Simulation summary

* otherwise H-terminated Si(001)-(2×1), reaction GeH3SiH3(g) → GeH3* + SiH3* (dissociative adsorption) at the two atoms of one dimer (bare Si and bare Si), computational cell spanning 2.36 nm^2: transition-state theory on r2SCAN+rVV10 (remark: this method missed its lab check on barriers; a lower path may exist) base-10 logarithm of the forward reaction rate constant (s⁻¹) from the adsorbed complex at 800 °C 8.7, base-10 logarithm of the forward reaction rate constant (s⁻¹) from the adsorbed complex at 1000 °C 9.3
* amorphous Ga-Zn mixed oxide with a molar Ga-to-Zn ratio of 1:5, Zn atom (with a share of the trapped electrons; neighbours O at 2.05, 2.08, 2.18 and 2.42 Å; nearest metal Zn at 2.65 Å; 1.62 Å from the defect) at an O vacancy with one H 2.4 Å away (charge -1; as H on metal; the missing O was bonded to 4 Zn; the metals nearest to the vacant site are Zn at 1.6 Å, Zn at 1.6 Å, Zn at 1.8 Å, Zn at 2.3 Å and Zn at 3.2 Å): LAK ΔSCF on r2SCAN geometries (remark: not checked against measurements; a learned potential made the glass; the structure isn't a minimum in HSE06; it may ionize in a larger cell; metals trap two of the electrons, and in HSE06 such forms are almost never as stable as charge +1; without the cell's charged background, about 0.2 eV higher per unit of positive charge) ΔEB(Zn 2p) with respect to the pristine-film Zn average -0.13 eV
* hydrolytic Si–O bond scission by water alone in aqueous Si(OH)3-OSn(OH)3 (a molecular model of tin silicate), associative mechanism, in pure water, 3 extra water molecules treated explicitly: ωB97M-V/SMD//B3LYP-D4 (remark: this method missed its lab check; in ωB97M-V/SMD it lies below a neighboring minimum, so is no barrier from that side; includes the metal's uptake of water; the metal may hold too few waters; forms with a further bridge, which can be much lower, were left out) relative Gibbs energy of TS1 (Si-O formation, 25 °C, separated reactants taken as zero) 16.8 kJ/mol
* PdSi in Pnma, single additional Si atom, having replaced one Pd by kick-out, that Pd pushed off its site: RPBE + dilute-defect thermodynamics (remark: not checked against measurements) effective defect formation energy in the stoichiometric compound at low temperature 2.22 eV
* the reaction CH2CCH* → CHCCH* + H* on Hf/N-terminated HfN(100): RPBE//rev-vdW-DF2 (remark: not checked against measurements) reaction energy E_rxn, non-interacting separate adsorbates 0.13 eV
* bilayer of GaSe-type Ga2SSe (S-Ga-Ga-Se from the bottom) on PtSe2 midway between AbC AccA and AbC BaaB stacking, stacking listed bottom to top, anions in uppercase, layers strained to a common in-plane lattice constant: rev-vdW-DF2 (remark: not checked against measurements; sensitive to the choice of valence shells) energy relative to AbC AccA stacking 16.07 meV per unit cell, vdW gap d_vdW (atomic plane to atomic plane) 3.173 Å
* Al3Pt2 in P-3m1, N at a vacancy of Pt near Pt on Al's site, replacing one 1a Al atom: LAK + defect scattering theory (remark: not checked against measurements) Δρ0,avg/c in the dilute limit 59.8 μΩ cm per at.%
* lone Ag adatom on 1.5% biaxially compressed Ti(0001): RPBE (remark: the same calculation in r2SCAN+rVV10 missed its lab check on metal adatoms) E_ads (vs. isolated atom, negative = bound) -2.424 eV
* N,N'-dimethylacetamidinate complex Al(Me-amd)Cl2 adsorbed on the Al-terminated (10-11) surface of Ni2Al3, Me-amd: N,N'-dimethylacetamidinate: r2SCAN+rVV10//rev-vdW-DF2 (remark: the same calculation in rev-vdW-DF2 missed its lab check) ΔE_ads (negative for stable adsorption) -2.88 eV, formation energy E_f with respect to solid aluminum and gaseous CH4, NH3, HCl and H2 -1.48 eV
* Al(C2H5) adsorbed on Al/Cu-terminated η2-CuAl(001) (axes b < c < a): RPBE//rev-vdW-DF2 (remark: the same calculation in rev-vdW-DF2 missed its lab check) E_form (ref. Al(s), CH4(g), H2(g)) 1.43 eV
* amorphous In-Ga-Zn oxide (In:Ga:Zn = 1:3:6), O atom (bonded to 4 Zn; 2.96 Å from the defect) at an O vacancy holding one H (charge -1; as H on metal; the missing O was bonded to 2 Ga and 2 Zn; nearest metals Zn at 1.8 Å, Zn at 2.2 Å, Ga at 2.7 Å, Ga at 3.1 Å and Ga at 3.4 Å): r2SCAN (remark: such values missed their lab check; a learned potential made the glass; it may ionize in a larger cell; metals trap two of the electrons, and in HSE06 such forms are almost never as stable as charge +1; the sign means little, as η is near 1) nuclear quadrupole coupling constant C_Q of ¹⁷O -1.26 MHz, ηQ 0.94
* hydroxylated α-Al2O3(0001), with 15.3 bridging OH per nm², band of the O-H stretch of hydrogen-bonded OH bonded to two Al (the 4th highest in wavenumber of 4 such; one mode per cell) at the reacting site after the step O-H* + (O)2HfCl2* → (O)3HfCl* + HCl (earlier: HfCl4 binds at O-H and loses Cl as HCl, then the grafted group loses Cl as HCl to another O-H), 1.4 nm² cell: r2SCAN+rVV10 (remark: not checked against measurements; the product may have lower forms) integrated IR absorption intensity per cell, polarised along the surface normal 0.1 km/mol
* β-Si3N4(10-10) with 4.5 NH2 and 4.5 NH per nm², after adsorbing 0.8 HCl per nm², removal of one surface atom as NH3(g), in-plane supercell area: 1.32 nm2: HSE06//r2SCAN+rVV10 (remark: not checked against measurements; an upper bound) lowest removal energy found among the sites, with any ligands supplied by the surface 1.17 eV
* F diffusion along the Σ3 (110) twist grain boundary in bcc W: RPBE (remark: the same calculation in r2SCAN missed its lab check) energy difference between substitutional F and the most stable state of F there 0.00 eV, interstitial fluorine energy relative to the most stable fluorine state there 0.57 eV
* reaction AlH3(N(CH3)3)* → AlH3* + N(CH3)3* on Al-terminated Al3Ta(110) precovered with 15.1 F per nm², periodic surface cell of 1.4 square nanometres: r2SCAN+rVV10//rev-vdW-DF2 (remark: the same calculation in rev-vdW-DF2 missed its lab check on clean surfaces' barriers; the surface itself rearranges; the layer rearranges into a lower form than its reference; an adsorbed state may be short-lived; the layer has a lower arrangement that the search missed; counts from the reactant's rearranged layer; the top may be too high, as its layer is in a higher form than the reactant's; the search may have missed a lower arrangement of the layer; may include a further rebuilding of the surface; only an estimate, as no saddle converged) barrier height from the adsorbed reactant to the transition state 0.76 eV
* a-Ru72Ta18N10, melt-and-quench method: PBEsol (remark: a learned potential made the glass) electronic density of states at the Fermi energy 0.84 states/(eV atom)
* shorted thin-film capacitor of wurtzite-structured Al0.67Sc0.33N(0001) with Ti-terminated TiN(111) as top and bottom electrodes, 8 cation planes thick, ordered alloy with zigzag chains of the rarer cation, rock-salt TiN strained to fit the film, abrupt single-domain model, with Al in place of all the outermost cations at its top interface, polarized away from the top interface: r2SCAN+rVV10 (remark: not checked against measurements; the electrode is strained by up to 5.6%) out-of-plane polarization at the film center normalized to the bulk value 107 %
* bilayer of GaSe-type GaInS2 (S-In-Ga-S from the bottom) on ZrS2 with its upper layer shifted 5/6 of the cell's long diagonal from AbC CbbC stacking, letters from the bottom, anions uppercase, strained to a common lattice, AbC AccA reached at 1/3: r2SCAN+rVV10 (remark: not checked against measurements) energy relative to AbC AccA stacking 46.37 meV per unit cell, vdW gap d_vdW (atomic plane to atomic plane) 3.392 Å, electrostatic potential offset between vacuum plateaus (top minus bottom) 467.6 mV
* Ge(110) capped by a monolayer of F, one on each topmost Ge, etch step (*Ge)GeF3 + Br(g) → *Ge• + GeBrF3(g) (Br• breaking the last Ge-Ge back bond; once the site has reacted with 2 F2), in-plane supercell area: 1.36 nm2: transition-state theory on r2SCAN+rVV10 (remark: this method missed its lab check on barriers; semilocal DFT tends to lower or remove radicals' barriers) log10 of the surface reaction rate constant in s⁻¹ at 25 °C, from the adsorbed state 7.8, log10 of the surface reaction rate constant in s⁻¹ at 250 °C, from the adsorbed state 9.7
* decomposition of adsorbed Ru(CO)3 to adsorbed Ru(CO)2 and adsorbed CO on Al/Ru-terminated RuAl(110): optB88-vdW//rev-vdW-DF2 (remark: the same calculation in rev-vdW-DF2 missed its lab check) barrier height from the adsorbed reactant to the transition state 0.06 eV
* amorphous Ga-Zn mixed oxide with a molar Ga-to-Zn ratio of 2:1, O atom (neighbours Ga at 1.83 Å (which has 4 O), Ga at 1.85 Å (4 O), Zn at 1.98 Å (4 O)), pristine, quenched model 6: r2SCAN (remark: not checked against measurements; a learned potential made the glass) initial-state contribution to the O 1s binding energy shift from the average over O atoms in the defect-free film 0.04 eV
* amorphous InGaZnO4, O atom (bonded to 1 In, 1 Ga and 1 Zn; 3.07 Å from the defect) at an O vacancy with one H 2.7 Å away (charge -1; as H on metal; the missing O was bonded to 1 In and 3 Zn; the metals nearest to the vacant site are In at 1.4 Å, Zn at 2.2 Å, Zn at 2.4 Å, Zn at 3.0 Å and In at 3.2 Å): HSE06 on r2SCAN geometries (remark: such values missed their lab check; a learned potential made the glass; metals trap two of the electrons, and in HSE06 such forms are almost never as stable as charge +1; includes a lasting rearrangement of the glass) nuclear quadrupole coupling constant C_Q of ¹⁷O 6.18 MHz
* a Si dangling bond (backed by three N) with added F near the interface of Si3N4 on the polar faces of GaN, 5.1 Å into the amorphous Si3N4 from interface 2, the N face, (000-1), of GaN against Si3N4: HSE06 (remark: one site in one model; the site was built around H, so may be tight; a lower structure may be missing; not checked against measurements) F binding energy, EF at the top of the GaN valence band, reference interstitial F 4.7 Å into amorphous Si3N4, positive when bound 3.90 eV, F binding energy, EF at the center of the GaN band gap, reference interstitial F 4.7 Å into amorphous Si3N4, positive when bound 3.89 eV, E_bind(F) referenced to F interstitial 4.7 Å deep in a-Si3N4, EF = EC of GaN, positive for binding 1.99 eV
* AlN, iridium replacing aluminum, charge +1, spin 1/2, about C1 symmetry, nucleus: Al with 4 N at 1.88 to 1.89 Å, 3.23 Å from the atom with the most spin: r2SCAN on HSE06 geometries (remark: the isotropic part lacks core polarization) isotropic component of the aluminum-27 hyperfine interaction 24.5 MHz, ²⁷Al anisotropic hyperfine constant b (A∥ = a + 2b) 2.18 MHz